Simulation summary

* H2O(ads) on clean Ru(0001), coverage 0.99 per nm², intact: r²SCAN+rVV10 distortion energy of the surface on adsorption 0.03 eV, deformation energy of the adsorbate 0.01 eV, interaction term of the adsorption energy, with adsorbate and surface in their deformed geometries -0.78 eV, dispersion component of the adsorption energy from the nonlocal correlation functional -0.16 eV, change in zero-point energy upon adsorption 0.07 eV, maximum harmonic frequency of the adsorbate 3750 cm⁻¹